[PBE0-D3(BJ)] gas-phase reaction SnMeF3 → SnMeF2 + F: Sn-F distance to the leaving ligand in the reactant = 1.900 Å, total Wiberg-Mayer bond order to the leaving ligand = 0.62, relaxed force constant of the bond that breaks = 399 N/m, Bader charge on the leaving ligand in the reactant = -0.72 e, electronic dissociation energy to unrelaxed fragments = 484 kJ/mol
[PBE0-D3(BJ)] gas-phase reaction SnF2Cl2 → SnFCl2 + F: Sn-F distance to the leaving ligand in the reactant = 1.889 Å, total Wiberg-Mayer bond order to the leaving ligand = 0.62, relaxed force constant of the bond that breaks = 421 N/m, Bader charge on the leaving ligand in the reactant = -0.69 e, electronic dissociation energy to unrelaxed fragments = 447 kJ/mol
[PBE0-D3(BJ)] gas-phase reaction SnF2(OH)2 → SnF(OH)2 + F: Sn-F distance to the leaving ligand in the reactant = 1.901 Å, total Wiberg-Mayer bond order to the leaving ligand = 0.61, relaxed force constant of the bond that breaks = 396 N/m, Bader charge on the leaving ligand in the reactant = -0.72 e, electronic dissociation energy to unrelaxed fragments = 464 kJ/mol
[PBE0-D3(BJ)] the gas-phase reaction SnF3(OH) → SnF2(OH) + F: Sn-F distance to the leaving ligand in the reactant = 1.892 Å, total Wiberg-Mayer bond order to the leaving ligand = 0.63, relaxed force constant of the bond that breaks = 418 N/m, Bader charge on the leaving ligand in the reactant = -0.70 e, electronic dissociation energy to unrelaxed fragments = 454 kJ/mol